Simulation summary

trigonal MgGeNSb in P3m1, N_i^0, 36-atom supercell, elemental reference states by PBE (remark: doubtful: it includes the strain energy of another functional's geometry) => ΔEf 1.06 eV
orthorhombic Mo2S3Se in Pmn21, Va_S^0 (site 3 of 3), 24-atom supercell, elemental reference states by MACE-MPA-0+D3(BJ) (machine-learned potential) => ΔEf 3.15 eV
cubic Mn3Fe5 in Im-3m, Va_Fe^0 (next to 2 Fe and 6 Mn), Fe-rich limit, 32-atom supercell by MACE-MPA-0 (machine-learned potential) => ΔEf 1.56 eV
TiZrPTe2, Va_Te^0 (next to 2 Ti and 1 Zr) in a sheet, 20-atom supercell, elemental reference states by PET-MAD-S 1.6 (machine-learned potential) => ΔEf 2.02 eV
trigonal W2SSe3 in P3m1, Se_S^0, 24-atom supercell, elemental reference states by PET-MAD-S 1.6+D3(BJ) (machine-learned potential) => ΔEf 0.52 eV
monoclinic Pb2Sn4S3Se3 in Pm, Va_Se^0 (site 3 of 3), 24-atom supercell, elemental reference states by r2SCAN (remark: doubtful: it includes the strain energy of another functional's geometry) => ΔEf 2.30 eV
orthorhombic ScTaB4 in Pmmm, Va_B^0 (site 2 of 2), 24-atom supercell, elemental reference states by PET-OMAD-S (machine-learned potential) => ΔEf 2.59 eV
trigonal K3Cl2Br in P-3m1, Cl_Br^0, 36-atom supercell, elemental reference states by PBE => ΔEf -0.31 eV
ThCr2Si2-type YIr2Si2, N_i^0, 25-atom supercell, elemental reference states by PBE (remark: doubtful: it includes the strain energy of another functional's geometry) => ΔEf 0.03 eV
trigonal Al3PAs2 in P3m1, Va_As^0 (site 2 of 2), 54-atom supercell, elemental reference states by r2SCAN (remark: doubtful: it includes the strain energy of another functional's geometry) => ΔEf 4.57 eV
monoclinic In2GaAlN4 in Pm, Ga_i^0, 32-atom supercell, elemental reference states by MS2 (remark: doubtful: it includes the strain energy of another functional's geometry) => ΔEf 4.35 eV
Ga3Al3NP5 in Cm, neutral P-on-Ga antisite (next to 2 N and 2 P), 36-atom cell, from the pure elements by PET-MAD-S 1.6 (machine-learned potential) => ΔEf 1.77 eV